Computed values

Formula, Space group, Case, Theory, Remark, Result, observed
HfNbN2, No. 123, -1% uniaxial strain along [100], DFT (PBEsol), -, "density of states within about 0.2 eV of the Fermi level 0.418 states/eV per atom; uniaxial stress, positive in tension -2.756 GPa", -
wurtzite ZnSe, P63mc, +1% biaxial strain in the (0001) plane, HSE06@PBE, -, theoretical smallest direct gap 2.395 eV, "unstrained ZnSe (wurtzite, P63mc): band gap 2.8 eV (300 K, direct)"
elemental phosphorus, -, sheet, SevenNet-l3i5 (machine-learned potential), -, lowest optical phonon at the zone centre (negative if imaginary) 139.1 cm⁻¹, -
Sr3HfMn2O9, No. 99, -, PET-OMat-S (machine-learned potential), -, volume 12.6 Å³ per atom, -
VHfSSe3, No. 156, -, PBE+D3(BJ), -, lattice constant a 3.523 Å; lattice constant c 11.71 Å; density 6.572 g/cm³; mean distance to the nearest neighbour 2.536 Å; shortest distance from Hf to its first shell of neighbours 2.509 Å; longest distance from Hf to its first shell of neighbours 2.643 Å, -
Fe7Co, No. 10, -, DFT (PBE), -, density of states within about 0.2 eV of the Fermi level 0.792 states/eV per atom; spin polarisation near the Fermi level 29.20 %; largest spin moment on one atom 2.457 μB, -
InGa3Se3S, No. 156, -, r2SCAN+rVV10, -, theoretical band gap 1.24 eV, -
ordered MoTe1.5S0.5, -, "sheet, +4.8% biaxial strain in its plane", HSE06@PBE, doubtful, electron affinity 3.96 eV, -